Computed values

formula; symmetry; case; method; substitution energy [eV]
GaTh2; I4/mcm; Zn at the Ga position (Zn_Ga), 1 out of 8; PET-OMat-S (machine-learned potential); 0.73